Al3Ni2 [P-3m1], tantalum diffusing by the vacancy mechanism, on Ni's site, paired with a vacancy of Ni by r2SCAN meta-GGA (remark: this method missed its lab check; may not be converged with the cell's size; an upper bound) -> diffusion activation energy at constant vacancy concentration 0.94 eV
AlTi2N [P63/mmc], bismuth diffusing by the vacancy mechanism, on Al's site, paired with a vacancy of Al by RPBE on r2SCAN geometries (remark: the same calculation in r2SCAN missed its lab check) -> diffusion activation energy at constant vacancy concentration 0.27 eV